DFT results

orthorhombic Al<sub>6</sub>CoCu<sub>3</sub>Ni<sub>2</sub> (Cmmm), neutral Al on the Cu site (Al<sub>Cu</sub>) (next to 8 Al, 3 Cu and 3 Ni), supercell of 24 atoms
functional: r2SCAN
mean outward shift of the defect site's first shell of neighbours: 0.033 Å
largest shift of a host atom: 0.111 Å